Computed values

Formula & Symmetry & System & Method & Result \\
\hline
Co5Ni2 & C2/m & (001) surface, 5.4 Å film & EAM (force field) & γ$_{surf}$ 3.23 J/m^2 \\
MnGeSe$_4$ & P2/m & nanosheet, 2-layer stack & rVV10 & magnetic moment per atom 0.45 μB/atom \\
Mg2Ir3Sb & P-3m1 & (10-10) surface, 15.3 Å film & HISS & calculated bandgap 0.00 eV \\
NbCoAl & I4mm & V substituting for Nb, 1 in 9 & SevenNet-l3i5 (machine-learned potential) & ΔE$_{sub}$ 0.09 eV \\